formula & symmetry & case & method & remark & result \\
\hline
bond scission of adsorbed Ti(CH$_2$)(CH$_3$) that gives Ti(CH$_3$)* and CH$_2$* on Si-terminated C54-type TiSi$_2$(111) & - & - & optB88-vdW//rev-vdW-DF2 & the same calculation in rev-vdW-DF2 missed its lab check & intrinsic activation energy of the surface step, from the adsorbed reactant 0.56 eV \\
amorphous In-Zn oxide (In:Zn = 1:3) & - & Zn atom (neighbours O at 1.90, 1.93 and 1.96 Å; nearest metal Zn at 2.83 Å; 2.27 Å from the defect) at an O vacancy (charge +2; the missing O was bonded to 1 In and 3 Zn; nearest metals Zn at 2.1 Å, In at 2.2 Å, Zn at 2.3 Å, Zn at 2.4 Å and In at 3.4 Å) & DFT-r2SCAN & not checked against measurements; a learned potential made the glass; includes a lasting rearrangement of the glass; without the cell's charged background, about 0.2 eV higher per unit of positive charge; with the core hole its sign may differ & Zn 1s binding energy shift in the initial-state approximation, relative to the Zn mean in the pristine film 0.62 eV; Zn 1s binding energy shift without final-state effects, relative to the same atom in the absence of the defect 0.80 eV \\
ZrNiBi & F-43m & r2SCAN structure & DFT-PBEsol & - & ρ₀λ product (constant mean free path approximation) 13.2 ×10⁻¹⁶ Ω m² \\
Cr interstitial inside the layer of free-standing monolayer 2H-WS$_2$ & - & - & r²SCAN+rVV10 & the same atoms are lower as another defect; such values missed their lab check & (1+/0) thermodynamic transition level above the valence band edge 0.17 eV; (1+/0) thermodynamic transition level below the conduction band edge 1.80 eV; ε(+1/0) − E$_{vac}$ -5.78 eV; (0/1-) thermodynamic transition level above the valence band edge 1.74 eV; (0/1-) thermodynamic transition level below the conduction band edge 0.23 eV; ε(0/-1) − E$_{vac}$ -4.21 eV \\
amorphous oxide with a metal composition of In:Ga:Zn = 2:1:1 & - & O atom (bonded to 1 In, 1 Ga and 1 Zn; 3.90 Å from the defect) at an O vacancy (charge 0; the missing O was bonded to 2 In and 2 Zn; nearest metals Zn at 1.6 Å, Zn at 1.9 Å, In at 2.1 Å, In at 2.5 Å and Ga at 3.4 Å) & DFT-r2SCAN & not checked against measurements; a learned potential made the glass; with the core hole its sign may differ & O 1s binding energy shift in the initial-state approximation, relative to the O mean in the pristine film -0.22 eV; O 1s binding energy shift without final-state effects, relative to the same atom in the absence of the defect -0.03 eV \\
hydroxylated α-Al2O3(0001), with 15.3 bridging OH per nm² & - & band of the Al-O stretch of OH bonded to two Al (mixed with the motion of the slab's own bonds; one mode per cell) at the reacting site after the step O-HfCl3* + H2O → O-HfCl2(OH)* + HCl (earlier: HfCl4 binds at O-H and loses Cl as HCl), 1.4 nm² cell & r²SCAN+rVV10 & such values missed their lab check in r2SCAN+rVV10; the product may have lower forms; less sure, as it couples to atoms that were held & harmonic frequency 703 cm-1; harmonic wavenumber with deuterium substituted for hydrogen 677 cm-1 \\
the aqueous cleavage of the Zn-O bond of Zn(OH)(H2O)2-OGa(OH)2(H2O) (a cluster model of an oxide of In, Ga, Zn or Sn, such as IGZO or ITO) by HF2⁻ & - & 3 further explicit waters, etchant at 1 mol/L, a path on which the metal first binds the new group & LC-ωPBE-D3(BJ)/SMD//B3LYP-D4 & this method missed its lab check; the change with temperature is unreliable; the metal has fewer neighbors than in many solids, so may react far more easily than its film; the metal may hold too few waters; ωB97M-V's barriers on metals are below measured ones; forms with a further bridge, which can be much lower, were left out & log10 of the pseudo-first-order Eyring rate constant per bond in s⁻¹ at 80 °C and 1 mol/L etchant 10.0 \\
NH$_2$ on MnP-type RhSi(011), Si-terminated, in the b < a < c axis setting & - & - & RPBE//rev-vdW-DF2 & the same calculation in rev-vdW-DF2 missed its lab check & E$_f$ (vs. NH$_3$(g), H$_2$(g)) -0.57 eV \\
slab model of the tetragonal HfO$_2$ (100) surface (P42/nmc, free-standing, 8 cation layers) & - & Miller indices referred to a 3.6 × 3.6 × 5.2 Å cell, under -3% biaxial strain, clean surfaces & r²SCAN+rVV10 & not checked against measurements; the film left that phase as it relaxed, and what it became depends on the search & mean cation q$_{Bader}$ (cation layer 1 from the surface, two-face average) 2.60 e; mean cation q$_{Bader}$ (cation layer 2 from the surface, two-face average) 2.65 e; mean cation q$_{Bader}$ (cation layer 3 from the surface, two-face average) 2.66 e; mean cation q$_{Bader}$ (cation layer 4 from the surface, two-face average) 2.66 e \\
gas-phase reaction Ni(dmap)2 → Ni(dmap) + dmap & - & dmap: 1-dimethylamino-2-propoxide & CCSD(T)//PBE0-D3(BJ) & not checked against measurements; a ground state's spin is unsure; the program warned about an electronic state & enthalpy change for the reaction at 298 K 487.8 kJ mol⁻¹ \\
gas-phase dissociative electron attachment e⁻ + Sn(nBu)Cl2 → Sn(nBu)Cl + Cl⁻ & - & - & B2GP-PLYP-D3(BJ)//ωB97X-D3(BJ) & not checked against measurements & 0 K thermochemical threshold energy -1.03 eV \\
rutile-structured TiO$_2$ with Ti-site co-substitution of 1 Ga and 1 P per 8-f.u. supercell & - & lowest-energy configuration found, relaxed to zero stress, space group P1, ideal rutile axes with a ≤ b, single domain at 0 K and constant strain & DFT-PBEsol & the same calculation in r2SCAN+rVV10 missed its lab check; functionals give different space groups; the cell is polar, so this may be a frozen ferroelectric's response; undoped rutile TiO2 comes out much too soft & mean zero-frequency dielectric permittivity ε(0) 83.4; static dielectric constant along a 80.6; static ε$_r$ along b 88.6; c-axis static κ 81.0 \\
single ruthenium atom on the (110) face of copper & - & - & transition-state theory on RPBE with r²SCAN+rVV10's prefactor & the same calculation in r2SCAN+rVV10 missed its lab check on barriers; the adatom is metastable, as it's lower once it enters or rearranges the surface & hopping rate per path in the second easiest direction at 25 °C 1.1e-17 s⁻¹; hopping rate per path in the second easiest direction at 100 °C 9.8e-12 s⁻¹; hopping rate per path in the second easiest direction at 250 °C 6e-05 s⁻¹; hopping rate per path in the second easiest direction at 400 °C 0.34 s⁻¹ \\
MoNI$_3$* + H* → MoNI$_2$* + HI* on the Mo/N-terminated β-Mo$_2$N(001) surface & - & - & harmonic transition-state theory on r²SCAN+rVV10//rev-vdW-DF2 & the same calculation in rev-vdW-DF2 missed its lab check on barriers; the program warned about an electronic state; the barrier may be far too high, as the path may not begin at the reactant's lowest pose; no saddle, and the path may rise further & lg(k$_f$/s⁻¹) at 200 °C, site-normalised, unit coverages -21.4; lg(k$_f$/s⁻¹) at 300 °C, site-normalised, unit coverages -15.6; lg(k$_f$/s⁻¹) at 400 °C, site-normalised, unit coverages -11.6; log10 of the backward rate constant in site⁻¹ s⁻¹ at 300 °C and unit coverages 1.7 \\
Sr-Ge co-doped wurtzite AlN with 12.5% Sr and 12.5% Ge on the cation sites & - & zero pressure, one Al$_{36}$Sr$_6$Ge$_6$N$_{48}$ SQS & r²SCAN+rVV10 & this method missed its lab check & high-frequency relative permittivity ε$_∞$ perpendicular to c 4.75; ε$_∞$,∥ 4.83 \\
single gas-phase pair of neutral Cu and Ta atoms & - & interaction energy as a fraction of the bare internuclear repulsion, lowest state identified & scalar-relativistic r²SCAN & not checked against measurements; lacks spin-orbit coupling, which matters here & φ(r = 1 Å) 0.00468; φ(r = 1.1 Å) 0.00312; φ(r = 1.2 Å) 0.00207; φ(r = 1.3 Å) 0.00137; φ(r = 1.4 Å) 0.000895; φ(r = 1.5 Å) 0.000567 \\
B2 IrLu & - & r²SCAN geometry & LAK + Boltzmann transport with a constant mean free path & the same calculation in r2SCAN missed its lab check; the mean Hall coefficient's sign depends on the scattering that is assumed & ordinary R$_H$ (295 K, B → 0) 0.610 ×10⁻¹⁰ m³/C \\
gaseous CoCl2(NCMe) & - & name: (acetonitrile)dichlorocobalt & ωB97M-V without VV10//ωB97X-D3(BJ) & - & dipole moment 9.43 D \\
clean Mo(110) surface & - & reaction GaMe3 → C3H8Ga* + H* (by C-H scission; GaMe3 = trimethylgallium), at a gas pressure of 10 Pa, in a 1.12 nm² simulation cell & transition-state theory on r²SCAN+rVV10 & this method missed its lab check on sticking probabilities; a lower, reacted state exists; with estimated vibrations & Arrhenius activation energy referenced to the adsorbed state at 250 °C 0.47 eV; log10 of the prefactor of the reaction from the adsorbed state in s⁻¹ at 250 °C 14.0; decadic logarithm of the rate coefficient in s⁻¹ for reaction out of the adsorbed state at 250 °C 9.5; decadic logarithm of the reverse reaction rate constant, k in s⁻¹, at 250 °C 3.8; log10 of the reaction probability at 250 °C 0.0 \\
amorphous oxide with a metal composition of In:Ga:Zn = 5:1:3 & - & O atom (neighbours Zn at 1.97 Å (which has 4 O), In at 2.13 Å (5 O), In at 2.22 Å (4 O), In at 2.35 Å (6 O); 2.66 Å from the defect) at an O vacancy (charge 0; the missing O was bonded to 3 In and 1 Ga; nearest metals In at 2.0 Å, In at 2.1 Å, In at 2.3 Å, Ga at 2.6 Å and In at 3.5 Å), 1 eV line broadening, absolute energy scale set by the measured peak of ZnO & r²SCAN with half a core hole & such values missed their lab check; a learned potential made the glass; it may ionize in a larger cell & O K-edge absorption onset at a cross section of 0.25 Mb 530.89 eV; O K-edge XAS centroid (528–548 eV) 538.17 eV; O K-edge XAS peak position (1st of 3 peaks) 533.6 eV; O K-edge XAS peak position (peak 2 of 3) 535.4 eV; O K-edge absorption peak energy (3rd of 3 peaks) 538.7 eV \\
Ni replacing Al at an asymmetric grain boundary of CsCl-type NiAl (Σ = 75, boundary planes (3 $\bar{4}$ 0) and (2 $\bar{1}$1 10), misorientation angle 52.2°) & - & areal antisite concentration of 1.63 nm⁻², lowest-energy geometry obtained & LAK + Landauer transport & the same calculation in r2SCAN missed its lab check on pure metals' clean boundaries; may depend on the cell's size; may not be converged & areal resistance 0.806 fΩ m²; ⟨R⟩ for electrons impinging from the (3 $\bar{4}$ 0) grain 45.0 %; ⟨R⟩ for electrons impinging from the (2 $\bar{1}$1 10) grain 45.6 %; conductance per area from the Landauer formula 0.5628 ×10¹⁵ S/m² \\
MoSi$_2$ & I4/mmm & freestanding 0.39-nm-thick (001)-oriented thin film, [110] transport at 300 K, 3 atomic layers, two Si-terminated surfaces with an as-cut outer Si–Mo interlayer distance of 1.29 Å & DFT-r2SCAN & not checked against measurements; the relaxation wasn't fully converged; magnetic here, unlike the bulk, perhaps spuriously; functionals differ widely on its moments & width-normalized ballistic conductance at ΔE$_F$ = -0.2 eV 6.71 G₀/nm; width-normalized ballistic conductance at ΔE$_F$ = -0.1 eV 5.89 G₀/nm; width-normalized ballistic conductance at ΔE$_F$ = +0.1 eV 4.93 G₀/nm; width-normalized ballistic conductance at ΔE$_F$ = +0.2 eV 5.07 G₀/nm \\
a-InGaZnO$_4$ functionalized with OH at 6.9 groups/nm² & - & surface In atom (bonded to 4 O, and to 2 F of the adsorbate; 1.3 Å below the adsorbate-free surface's top heavy atom) beside intact adsorbed WF6, adsorbate coverage of 0.86 per nm² & r²SCAN+rVV10 & one small patch, and a learned potential made the glass; the surface is metastable, as it has a lower form; a bond of the surface opens & min. In-O bond distance 2.03 Å; d$_{max}$(In–O) 2.23 Å; d$_{min}$(In_surf–F_ads) 2.20 Å; maximum In–F bond distance to the adsorbate 2.28 Å \\
a-GaZnO (Ga:Zn = 1:1) & - & O atom (bonded to 1 Ga and 2 Zn at 1.86 to 1.98 Å), no defects, quench #2 & LAK on r²SCAN geometries & such values missed their lab check; a learned potential made the glass & ¹⁷O C_Q 5.05 MHz \\